At the HSE06 level, phosphorus replacing hafnium in baddeleyite-type HfO2 (charge 0, spin 1/2, about C1 symmetry, nucleus: O with 3 Hf at 2.06 to 2.16 Å, 2.76 Å from the atom with the most spin) (remark: this charge is never the stable one) shows a ¹⁷O HFC principal value Aii (lowest in magnitude) of -10.9 MHz, a principal component of A(¹⁷O) with the second-largest magnitude of -11.0 MHz, a largest-magnitude principal value of the ¹⁷O hyperfine tensor of -23.4 MHz and an A_iso^core(¹⁷O) of 2.96 MHz.
According to HSE06, zirconium replacing silicon in low quartz (SiO2) (charge -1, spin 1/2, about C2 symmetry, nucleus: O with 2 Si at 1.61 to 1.63 Å, 3.42 Å from the atom with the most spin, mean of 2 alike) (remark: a lower, rearranged state exists) has a ¹⁷O HFC principal value Aii (lowest in magnitude) of -5.09 MHz, a principal component of A(¹⁷O) with the second-largest magnitude of -5.11 MHz, a largest-magnitude principal value of the ¹⁷O hyperfine tensor of -6.49 MHz and an A_iso^core(¹⁷O) of 0.11 MHz.
At the HSE06 level, the hydrogen interstitial adjacent to a missing aluminum atom in alpha-Al2O3 in R-3c, No. 167 (charge 0, spin 1, about C1 symmetry, nucleus: O with 4 Al at 1.86 to 2.05 Å, 4.7 Å from the atom with the most spin) (remark: the ground state is unsure) shows a ¹⁷O HFC principal value Aii (lowest in magnitude) of -3.36 MHz, a principal component of A(¹⁷O) with the second-largest magnitude of -3.46 MHz, a largest-magnitude principal value of the ¹⁷O hyperfine tensor of -40.0 MHz and an A_iso^core(¹⁷O) of 9.99 MHz.